First-principles data

py-sc-fermi, on r²SCAN's energies with HSE06's band edges run on orthorhombic Mg₃HgO₄ (space group Pmn2₁) finished: base-10 logarithm of the conduction-band electron concentration (cm⁻³) at T = 300 K = 17.6, E_C − E_F at 300 K = 0.06 eV, common logarithm of the dissolved donor density N_D in atoms per cubic centimetre = 18.0